Calculated properties

r2SCAN ΔSCF on r2SCAN+rVV10 geometries run on hydroxylated wurtzite ZnO(10-10) with 3.0 terminal OH, 3.0 bridging OH and 3.0 H2O per nm², N atom (in C4H13N2Si; bonded to 2 C and Si) of the adsorbed product of the step O-H* + SiH(NMe2)3 → O-SiH(NMe2)2* + HNMe2, coverage 0.75 × 10¹⁴ cm⁻² (remark: its lab check passed, but had no case like this; the product may have lower forms) finished: binding energy Eb of the nitrogen 1s level with respect to the vacuum level of the surface without adsorbates (calibrated to one measured line) = 403.25 eV
PBEsol ΔSCF on r2SCAN geometries run on orthorhombic-phase Hf0.5Zr0.5O2 with TiN(111) top and bottom electrodes, N atom (bonded to 4 Ti at 1.85 to 2.42 Å; 2.2 Å from the defect's centre; 0.4 Å into the electrode from the electrode's outer plane that the polarization points towards) at interstitial O (2.6 Å into the electrode from the electrode's outer plane that the polarization points towards) in a stack (remark: atoms' shifts narrowly missed their lab check; one small model of the interface; a lower structure may be missing; the stack's own moments are left out) finished: N 1s BE (vs. EF, calibrated to one measured line) = 396.57 eV, N 1s CLS vs. the average BE in the defect-free electrode interior = -0.74 eV, N 1s core-level shift in the initial-state approximation, relative to the average for atoms inside the electrode in the absence of the defect = -0.55 eV, total minus initial-state N 1s core-level shift, both measured from the mean line inside the electrode in the defect-free model = -0.19 eV
r2SCAN ΔSCF on r2SCAN+rVV10 geometries run on bare β-Si3N4 (0001) surface, surface N atom (bonded to 3 Si, and to Si of the adsorbate; 1.5 Å below the adsorbate-free surface's top heavy atom) beside the adsorbed product of the step SiCl3* → SiCl2* + Cl* (earlier: Si2Cl6 dissociates at its bond to SiCl3; SiCl3 = trichlorosilyl), coverage 0.67 × 10¹⁴ cm⁻² (remark: its lab check passed, but had no case like this; the surface is metastable, as it has a lower form; the product may have lower forms) finished: binding energy Eb of the nitrogen 1s level with respect to the vacuum level of the surface without adsorbates (calibrated to one measured line) = 403.82 eV, N 1s binding energy shift relative to the substrate peak = 1.18 eV, initial-state component of the N 1s binding energy shift with respect to the substrate line = 1.39 eV, N 1s core-level shift from the substrate line (final-state part only) = -0.21 eV
PBEsol ΔSCF on r2SCAN+rVV10 geometries run on bare cubic TaN(100), distorted, N atom (bonded to H and 2 C, and to Ta of the surface) of intact adsorbed HNMe2, coverage 0.65 per nm² (remark: its lab check passed, but had no case like this; the thin slab distorts; the surface is metastable, as it has a lower form; the slab is probably too thin, so it may be 0.4 eV off) finished: N 1s core-level binding energy relative to EF (calibrated against one experimental peak) = 401.12 eV, N 1s binding energy shift relative to the substrate peak = 2.48 eV
PBEsol ΔSCF on r2SCAN+rVV10 geometries run on amorphous SiO2 with 4.1 F atoms/nm², N atom (bonded to 2 C and Mo) of intact adsorbed Mo(NtBu)2(NMe2)2, coverage 0.69 × 10¹⁴ cm⁻² (remark: its lab check passed, but had no case like this; one small patch, and a learned potential made the glass; the surface is metastable, as it has a lower form) finished: binding energy Eb of the nitrogen 1s level with respect to the vacuum level of the surface without adsorbates (calibrated to one measured line) = 404.09 eV
r2SCAN ΔSCF on r2SCAN+rVV10 geometries run on hydroxylated anatase TiO2(001) at a terminal OH coverage of 4.7 nm⁻², N atom (in C8H25N4Ti; bonded to 2 C and Ti; accepting an H bond from O; one of 3 alike) of reacted Ti(NMe2)4 (turned into C8H25N4Ti (with H from the slab, on O)), coverage 0.78 × 10¹⁴ cm⁻² (remark: its lab check passed, but had no case like this; the real surface's full reconstruction is left out; other products may be lower) finished: binding energy Eb of the nitrogen 1s level with respect to the vacuum level of the surface without adsorbates (calibrated to one measured line) = 403.49 eV
r2SCAN ΔSCF on r2SCAN+rVV10 geometries run on pristine In0.5Ga0.5As (110) facet, N atom (bonded to 3 H, and to Ga of the surface) of intact adsorbed NH3, coverage 0.69 × 10¹⁴ cm⁻² (remark: its lab check passed, but had no case like this; the alloy is an ordered stand-in) finished: binding energy Eb of the nitrogen 1s level with respect to the vacuum level of the surface without adsorbates (calibrated to one measured line) = 405.32 eV
HSE06 ΔSCF on r2SCAN+rVV10 geometries run on aminated (001) surface of monoclinic HfO2 with 3.8 bridging NH2 and 3.8 bridging OH groups per nm², N atom (bonded to 3 H, and to Hf of the surface; donating an H bond to O) of intact adsorbed NH3, coverage 0.95 × 10¹⁴ cm⁻² (remark: its lab check passed, but had no case like this; the surface is metastable, as it has a lower form) finished: binding energy Eb of the nitrogen 1s level with respect to the vacuum level of the surface without adsorbates (calibrated to one measured line) = 405.07 eV
HSE06 ΔSCF on r2SCAN+rVV10 geometries run on (0001)-oriented hexagonal La2O3 with a hydroxylated surface carrying 10.0 OH sites per nm², N atom (in C6H17N2OZr; bonded to 2 C and Zr; one of 2 alike) of the adsorbed product of the step O-Zr(NEtMe)3* + H2O → O-Zr(NEtMe)2(OH)* + HNEtMe (earlier: Zr(NEtMe)4 binds at O-H and loses NEtMe as HNEtMe), coverage 0.83 × 10¹⁴ cm⁻² (remark: its lab check passed, but had no case like this; one of several forms of this termination; the surface is metastable, as it has a lower form; the product may have lower forms; a little less sure, as it converged slowly) finished: binding energy Eb of the nitrogen 1s level with respect to the vacuum level of the surface without adsorbates (calibrated to one measured line) = 401.14 eV
PBEsol ΔSCF on r2SCAN+rVV10 geometries run on hydroxylated β-Ga2O3(010), with 5.8 terminal OH and 5.8 bridging OH per nm², N atom (in C6H18N3Zr; bonded to 2 C and Zr; one of 2 alike) of the adsorbed product of the step O-H* + Zr(NMe2)4 → O-Zr(NMe2)3* + HNMe2, coverage 0.73 per nm² (remark: its lab check passed, but had no case like this; the product may have lower forms) finished: binding energy Eb of the nitrogen 1s level with respect to the vacuum level of the surface without adsorbates (calibrated to one measured line) = 402.26 eV
PBEsol ΔSCF on r2SCAN+rVV10 geometries run on hydroxylated α-Al2O3(0001), with 5.1 terminal OH and 5.1 bridging OH per nm², N atom (in C6H8N, which has no bond to the surface; bonded to 3 H and C; donating 3 H bonds to O) of reacted aniline (turned into C6H8N (with H from the slab, with no bond to the surface)), coverage 0.73 per nm² (remark: other products may be lower) finished: binding energy Eb of the nitrogen 1s level with respect to the vacuum level of the surface without adsorbates (calibrated to one measured line) = 406.69 eV
HSE06 ΔSCF on r2SCAN+rVV10 geometries run on GaN(10-10), with one NH2 on each top Ga and one H on each top N, surface N atom (bonded to 2 H and Ga, and to Ga of the adsorbate; donating an H bond to N; level with the adsorbate-free surface's top heavy atom) beside the adsorbed product of the step N-H* + GaMe3 → N-GaMe2* + CH4, coverage 1.01 per nm² (remark: its lab check passed, but had no case like this; the product may have lower forms) finished: binding energy Eb of the nitrogen 1s level with respect to the vacuum level of the surface without adsorbates (calibrated to one measured line) = 402.84 eV, N 1s binding energy shift relative to the substrate peak = 1.66 eV
PBEsol ΔSCF on r2SCAN geometries run on amorphous Ta2O5 between TiN(001) electrodes, N atom (bonded to 6 Ti at 2.11 to 2.13 Å; 4.2 Å into the electrode from the electrode's outer plane) in a stack (remark: atoms' shifts narrowly missed their lab check; one small model of the interface) finished: N 1s BE (vs. EF, calibrated to one measured line) = 397.37 eV, N 1s BE shift vs. the electrode-interior average = -0.02 eV, N 1s XPS shift (initial-state part, referenced to the average peak position inside the electrode) = -0.02 eV, final-state (screening) contribution to the N 1s binding-energy shift, referenced to the electrode-interior average = 0.00 eV
r2SCAN ΔSCF on r2SCAN+rVV10 geometries run on bare Cu(111) slab, N atom (bonded to 2 C and Si, and to Cu of the surface; one of 2 alike) of intact adsorbed SiMe(NMe2)3, coverage 1.14 × 10¹⁴ cm⁻² (remark: its lab check passed, but had no case like this; the hole is probably overscreened in this small cell) finished: N 1s core-level binding energy relative to EF (calibrated against one experimental peak) = 399.37 eV
r2SCAN ΔSCF on r2SCAN+rVV10 geometries run on clean C54-TiSi2(001), N atom (bonded to 2 H and C, and to Ti of the surface) of intact adsorbed MeNH2, coverage 0.64 × 10¹⁴ cm⁻² (remark: its lab check passed, but had no case like this; the thin slab distorts; the surface is metastable, as it has a lower form) finished: N 1s core-level binding energy relative to EF (calibrated against one experimental peak) = 400.66 eV
r2SCAN ΔSCF on r2SCAN+rVV10 geometries run on Ru(0001) surface with a monolayer of hydrogen adsorbed at fcc hollow sites, N atom (in C8H23N2Si; bonded to H, 2 C and Si) of reacted SiH2(NEt2)2 (turned into C8H23N2Si (with H from the slab, on Ru)), coverage 0.63 × 10¹⁴ cm⁻² (remark: its lab check passed, but had no case like this; other products may be lower) finished: N 1s core-level binding energy relative to EF (calibrated against one experimental peak) = 400.88 eV